Computed values

Cu₂CdSiS₂Se₂ [Fmm2], (110) facet, 11.1 Å film
functional: DFT (PBEsol)
ionisation energy: 5.49 eV

Na₃LuCl₆ (sodium lutetium chloride) [R-3], Lu_Na⁰ defect (site 1 of 2), 30-atom cell
functional: r2SCAN meta-GGA
remark: doubtful: two programs disagree under PBEsol
maximum local spin moment: 0.653 μB